Computed values

With PET-MAD-S 1.6 (machine-learned potential), we obtain for Nb2W5 (space group R-3m) a lowest zone-center optical phonon frequency (negative if imaginary) of 114.1 cm-1. With r2SCAN meta-GGA, we obtain for the magnesium cadmium zinc oxide Mg3CdZn2O6 (space group P3m1, #156) a lowest zone-center optical phonon frequency (negative if imaginary) of 41.42 cm-1, an average lattice thermal conductivity at 300 K of 16.54 W m-1 K-1, a basal-plane (⊥ c) lattice thermal conductivity at T = 300 K of 22.85 W m-1 K-1 and an isotopically pure lattice thermal conductivity κ_pure at 300 K, averaged over x, y and z of 17.71 W m-1 K-1. With PET-OMat-S (machine-learned potential), we obtain for ordered Cd0.5Zn0.5Te (space group Pmm2, #25) ((001) plane strained biaxially by -1%) a lowest zone-center optical phonon frequency (negative if imaginary) of 28.56 cm-1. With r2SCAN meta-GGA, we obtain for AsLa4PSb2 (space group P2/m, #10) (uniaxial strain ε = -1% along [001]) a lowest zone-center optical phonon frequency (negative if imaginary) of 69.18 cm-1. Calculations on intermetallic CuZn2Al (space group Pmm2, #25) with PET-OMAD-S (machine-learned potential) yield a lowest zone-center optical phonon frequency (negative if imaginary) of 100.8 cm-1. Calculations on 1T-Li2NiO2 with CHGNet 0.3.0 (machine-learned potential) yield a lowest zone-center optical phonon frequency (negative if imaginary) of 217.1 cm-1. Calculations on intermetallic Au3Ag (space group Pmm2, #25) (under 3 GPa) with EAM (force field) yield a lowest zone-center optical phonon frequency (negative if imaginary) of 55.00 cm-1. With DFT (PBEsol), we obtain for OSSb (space group I4/mmm, #139) (uniaxial strain ε = +2% along [110]) a lowest zone-center optical phonon frequency (negative if imaginary) of -75.34 cm-1. With DFT (PBEsol), we obtain for the strontium magnesium silver silicide SrMgAg2Si2 (space group P-3m1, #164) a lowest zone-center optical phonon frequency (negative if imaginary) of 73.16 cm-1. Calculations on Hg3Se2Te (space group P3m1, #156) with Stillinger-Weber (force field) yield a lowest zone-center optical phonon frequency (negative if imaginary) of 34.70 cm-1. With r2SCAN meta-GGA, we obtain for AlAsGaSb (space group P3m1, #156) (under 4 GPa) (remark: doubtful: the pseudopotential, basis or grid may have caused an error) a lowest zone-center optical phonon frequency (negative if imaginary) of 54.73 cm-1. Calculations on Lu2Si2O7 (space group C2/m) (at 12 GPa) with DFT (PBEsol) yield a lowest zone-center optical phonon frequency (negative if imaginary) of 85.71 cm-1, a ⟨ε_∞⟩ of 3.393 and a directionally averaged long-wavelength refractive index of 1.842. In the lab, Lu2Si2O7 (C2/m) shows a refractive index of 1.74 (Ce-doped). Calculations on intermetallic LaFeGa5 (space group P4/mmm, #123) (same cell size and shape as ScFeGa5) with DFT (PBEsol) yield a lowest zone-center optical phonon frequency (negative if imaginary) of 84.64 cm-1. Calculations on B2S6SnTi (space group R-3, #148) with DFT-LDA yield a lowest zone-center optical phonon frequency (negative if imaginary) of 46.08 cm-1. With DFT (PBEsol), we obtain for intermetallic Ti4Al3 (space group I4/mmm, #139) a lowest zone-center optical phonon frequency (negative if imaginary) of 68.52 cm-1, a ρ_ph(300 K) in the ab plane of 65.26 μΩ-cm, a ρ_ph(300 K) along c of 80.21 μΩ-cm, an e-ph coupling constant of 1.049 and a 300 K electron mean free path of 2.126 nm. Calculations on rock salt OSr ([001]–[110] shear strain: +1.2%) with rigid-ion Morse (force field) yield a lowest zone-center optical phonon frequency (negative if imaginary) of 295.7 cm-1. Calculations on intermetallic Hf5Ni3 (space group P4/mmm, #123) with PET-OMat-S (machine-learned potential) yield a lowest zone-center optical phonon frequency (negative if imaginary) of 40.71 cm-1. With HSE06+D3(BJ), we obtain for the lithium selenide LiSe8 (space group P-1, #2) a lowest zone-center optical phonon frequency (negative if imaginary) of 30.72 cm-1. Calculations on Ta2Nb2CN (space group P3m1) with DFT (PBEsol) yield a lowest zone-center optical phonon frequency (negative if imaginary) of 73.70 cm-1, a ρ_ph(300 K) in the ab plane of 20.73 μΩ-cm, a ρ_ph(300 K) along c of 16.57 μΩ-cm, an e-ph coupling constant of 0.437 and a 300 K electron mean free path of 6.715 nm. Calculations on C2GaPV4 (space group P-6m2, #187) with DFT (PBEsol) yield a lowest zone-center optical phonon frequency (negative if imaginary) of 112.0 cm-1, a ρ_ph(300 K) in the ab plane of 15.66 μΩ-cm, a ρ_ph(300 K) along c of 60.27 μΩ-cm, an e-ph coupling constant of 0.233 and a 300 K electron mean free path of 8.188 nm. Calculations on infinite-layer CaCuO2 (uniaxial strain ε = +0.75% along [110]) with DFT (PBEsol) yield a lowest zone-center optical phonon frequency (negative if imaginary) of 115.6 cm-1. With SG4, we obtain for intermetallic Pt5Au (space group P4/mmm, #123) a lowest zone-center optical phonon frequency (negative if imaginary) of 50.08 cm-1. Calculations on Al3As2GaSb2 (space group P3m1, #156) with PET-MAD-S 1.6 (machine-learned potential) yield a lowest zone-center optical phonon frequency (negative if imaginary) of 45.89 cm-1. Calculations on intermetallic Au4Ga3 (space group I4/mmm, #139) (same cell size and shape as Au4Al3) with r2SCAN meta-GGA yield a lowest zone-center optical phonon frequency (negative if imaginary) of 28.39 cm-1.